formula & symmetry & expt. & functional & formation energy per atom [eV per atom] \\
\hline
CoTa$_3$Se$_6$ & P6$_3$22, hexagonal & - & r²SCAN & -0.84 \\
TiGeO$_4$ & P2/c, monoclinic & - & r2SCANh & -2.57 \\
Na$_3$TaO$_4$ & Pnma, orthorhombic & - & r2SCAN+rVV10 & -2.43 \\
CaMg$_3$Se$_4$ & P$\bar{3}$m1, trigonal & - & r²SCAN & -1.64 \\
Sn$_2$GeO$_6$ & Pbcn, orthorhombic & - & r2SCAN+rVV10 & -1.89 \\
BaSrPt$_2$O$_6$ & P2$_1$/m, monoclinic & - & r²SCAN & -1.72 \\
ScTe$_4$ & P4/mcc, tetragonal & - & r2SCAN+rVV10 & -0.65 \\
BaGeSi5N8 & Cc & - & HSE06 & -1.09 \\
Rb$_2$AgVSe$_4$ & Fddd, orthorhombic & - & r2SCAN+rVV10 & -0.84 \\
SrSO$_4$ & I4$_1$/a, tetragonal & SrSO4 (Pnma): formation enthalpy -1453.1 kJ/mol (298 K) & HSE06 & -2.28 \\
Zr$_{19}$N$_{20}$ & P$\bar{3}$m1, trigonal & - & r²SCAN & -1.87 \\
LiMo2O6 & P42/mnm & - & r²SCAN & -2.12 \\